[r2SCAN+rVV10] antipolar o-Hf0.5Zr0.5O2 (Pbca) with 3.12% Mg cation substitution compensated by 1.56% vacancies on the O sublattice, clamped to the polar phase's (001) plane at +3% biaxial strain, in its own lowest orientation, one quasi-random Zr16Hf15MgO63 cell: effective coordination of Mg atoms = 5.7, average bond length lav of Mg = 2.162 angstrom, effective coordination of Hf atoms = 6.7, average bond length lav of Hf = 2.146 angstrom, effective coordination of Zr atoms = 6.7, average bond length lav of Zr = 2.166 angstrom